Calculated properties

With r2SCAN, we obtain for Al on Si's site with added H near the interface of nitrided SiO2 on the polar faces of 4H-SiC (5.8 Å inside 4H-SiC at interface 1 with nitrided SiO2 (Si face, (0001))) (remark: one site in one model; not checked against measurements) a dissociation energy to interstitial H 4.9 Å inside the 4H-SiC, Fermi level at the top of the 4H-SiC valence band of 0.79 eV, an energy gained by moving H from an interstitial site 4.9 Å into 4H-SiC to the bound site, E_F at the gap centre of 4H-SiC of 1.11 eV and a H trapping energy relative to the H interstitial 4.9 Å into 4H-SiC (positive = bound), E_F = E_C of 4H-SiC of -0.57 eV.